Computed values

Calculations on TlCuHfTe3 [Cmmm] with r2SCAN+rVV10 yield a volume per atom of 28.7 A^3/atom.